Calculated properties

BeMgS4Zn2 [P-42m], biaxially strained by -0.5% in the (100) plane
functional: AM05
strain energy E_s: 0.387 meV/atom
average in-plane normal stress (+ tensile, − compressive): -0.475 GPa

CaSc2Pd3 [P4/mmm], on the lattice of CaSc2Ni3
functional: HSE06
N(E) within ~0.2 eV of E_F: 0.471 states/eV per atom

Ag3Au [P63/mmc]
functional: r2SCAN
mass per unit volume: 12.43 g/cm³
mean distance to the closest neighbouring atom: 2.899 Å
a-axis length: 5.803 Å
lattice parameter c: 4.768 Å
mean bond length at the Au site for 12-fold coordination: 2.908 Å
mean bond length at the Ag site for 12-fold coordination: 2.908 Å

AgCl2Na [P-4m2]
functional: PBEsol
remark: doubtful
harmonic mean of the directional hole effective masses: 1.909 m₀
speed of sound (longitudinal, polycrystalline): 2.864 km s⁻¹
aggregate shear-wave velocity V_S: 0.946 km s⁻¹

Ni6Rh3ScY2 [C2/m]
functional: PBEsol
atomic volume: 14.0 Å³/atom

Sc2ZrZn [P4/mmm]
functional: r2SCAN
atomic volume: 21.2 Å³/atom

MgZrIrTl [F-43m], on the lattice of MgZrIrAl
functional: GW (G0W0 from PBE)
theoretical band gap: 1.13 eV

Ba3O18Pb3Sr2Ta4 [P-6]
functional: LDA
remark: doubtful: it includes the strain energy of another functional's geometry
formation enthalpy: -2.88 eV/atom

BiI6Li2Na [R3], biaxially strained by +3% in the (0001) plane, cell otherwise fixed
functional: AM05
theoretical smallest valence-to-conduction band gap at the same k-point: 2.764 eV

ErKS2 [R-3m]
functional: PBEsol
remark: not the ground state; doubtful: the gap is so narrow that the bands may be crossed or inverted
theoretical band gap: 0.14 eV

AlGa2N2P [Imm2]
functional: PET-MAD-S 1.6 (machine-learned potential)
atomic volume: 13.7 Å³/atom

ZrSi2-type Ge2Hf, biaxially strained by -0.75% in the (001) plane
functional: r2SCAN
N(E) within ~0.2 eV of E_F: 0.255 states/eV per atom
strain energy E_s: 1.376 meV/atom
average in-plane normal stress (+ tensile, − compressive): -1.696 GPa